Calculated properties

## CaMn16O32 in Pm
r2SCAN+U results
E_f: -1.92 eV/atom

## Cs2KTlO3 in C2/m
r2SCAN+rVV10 results
E_f: -1.27 eV/atom

## Ba3P6O6N8 in P-3
r2SCAN results
E_f: -1.80 eV/atom

## Cs3Pu4Br12 in Im-3
r2SCAN+U results
E_f: -1.99 eV/atom

## CsMn4Cl9 in I41/a
r2SCAN+U+rVV10 results
E_f: -1.76 eV/atom

## Ba3NdRu2O9 in P63/m
r2SCAN results
E_f: -2.45 eV/atom

## YPd4Sn12 in Im-3
r2SCAN results
E_f: -0.28 eV/atom

## NaMg4Bi3 in R-3m
r2SCAN+rVV10 results
E_f: -0.39 eV/atom